Computed values

Calculations on an ordered monolayer of the phosphonic acid C12H11O3P (R-PO(OH)2 → RPO3H* + ½ H2, R = biphenyl-4-yl) on unmodified rhodium (111) with optB88-vdW on rev-vdW-DF2 geometries (remark: this kind of calculation missed its lab check) yield a packing density with the lowest energy per molecule among 3.22, 4.02 and 4.6 of 4.02 molecules/nm².
With r²SCAN+rVV10 on rev-vdW-DF2 geometries, we obtain for an ordered monolayer of the carboxylic acid C12H22O2 (R-COOH → RCOO* + ½ H2, R = undec-10-enyl) on bare (110)-oriented RuAl surface (remark: this kind of calculation missed its lab check; r2SCAN+rVV10's magnetism here may be an artefact) a packing density with the lowest energy per molecule among 3.19, 3.99 and 5.32 of 5.32 molecules/nm².
With BEEF-vdW on rev-vdW-DF2 geometries, we obtain for an ordered monolayer of the alcohol C10H5F17O (R-OH → RO* + H*, R = 1H,1H,2H,2H-perfluorodecyl, H* on a surface anion) on clean monoclinic ZrO₂(1̄11) (remark: this kind of calculation missed its lab check; at one density or more, protons moved, so the layer isn't quite the equation's product) a surface coverage giving the lowest energy per molecule, out of 2.25 and 3.38 of 2.25 molecules/nm².
Calculations on an ordered monolayer of the alkyne C8H6 (R-C≡CH → RCC* + ½ H2, R = phenyl) on bare Ta(110) with BEEF-vdW on rev-vdW-DF2 geometries (remark: this kind of calculation missed its lab check) yield a packing density with the lowest energy per molecule among 3.72, 4.35 and 5.21 of 3.72 molecules/nm².